First-principles data

barium neodymium beryllium oxide BaNd<sub>2</sub>BeO<sub>5</sub> [P2<sub>1</sub>/c] | r²SCAN shifted to the HSE06 gap | RI (long-wavelength limit) 2.02 | electronic dielectric constant 4.07 | n(589 nm) 2.05 | long-wavelength Δn 0.034 | 589 nm birefringence 0.036 | V-number 44
V<sub>2</sub>MoRu intermetallic [Fm-3m] | DFT-r2SCAN | formation energy per atom -0.31 eV/atom
La<sub>3</sub>Au<sub>2</sub>Zn<sub>4</sub> intermetallic [C2/m] | DFT-r2SCAN | N(E<sub>F</sub>) 0.71 per eV per atom
CuPdPtSe4 [Imma] | DFT-r2SCAN | formation energy per atom -0.34 eV/atom
C<sub>8</sub>H<sub>4</sub>BrNO<sub>3</sub> [Pna2<sub>1</sub>] | r²SCAN+rVV10 | principal component of the electric field gradient at the nitrogen site -6.84 ×10²¹ V/m² | N quadrupolar asymmetry parameter η<sub>Q</sub> 0.47 | N quadrupolar coupling magnitude 3.38 MHz | highest NQR transition frequency for N 2.93 MHz | principal component of the electric field gradient at the bromine site 75.9 ×10²¹ V/m² | Br quadrupolar asymmetry parameter η<sub>Q</sub> 0.12
C<sub>14</sub>H<sub>28</sub>Cu<sub>2</sub>O<sub>20</sub> [P-1] | r²SCAN+rVV10 | elastic shear modulus 14.9 GPa | E-modulus 38.9 GPa | Poisson's ratio 0.31 | theoretical density 2.04 g/cm3 | bulk modulus 31.3 GPa | universal anisotropy index A^U 0.86
Sr2GaTcO6 [Fm-3m] | DFT-r2SCAN | L* 46 | redness (a*) -1 | CIELAB yellow-blue coordinate b* -8 | CIELAB chroma C* 8
MnAuZn<sub>2</sub> intermetallic [Fm-3m] | r²SCAN + spin-orbit coupling | μ₀M_spin 0.80 T
magnesium gallium selenide Mg<sub>2</sub>Ga<sub>2</sub>Se<sub>5</sub> [P-3m1] | DFT-HSE06 | computed lowest direct bandgap 1.38 eV | bandgap calculated with spin–orbit coupling (SOC) 1.23 eV | computed smallest same-k valence-to-conduction gap with SOC 1.23 eV
SrGa<sub>3</sub> intermetallic [P6<sub>3</sub>/mmc] | DFT-r2SCAN | principal component of the electric field gradient at the strontium site -2.06 ×10²¹ V/m² | Sr quadrupolar asymmetry parameter η<sub>Q</sub> 0.00 | Sr quadrupolar coupling magnitude 15.2 MHz | highest NQR transition frequency for Sr 2.53 MHz | principal component of the electric field gradient at the gallium site 0.60 ×10²¹ V/m² | Ga quadrupolar asymmetry parameter η<sub>Q</sub> 0.23
Pd<sub>12</sub>PtIn<sub>3</sub> intermetallic [P4/mmm] | DFT-r2SCAN | bandgap calculated with spin–orbit coupling (SOC) 0.00 eV
Mg3AuZn2 [Cmmm] | DFT-r2SCAN | formation energy per atom -0.26 eV/atom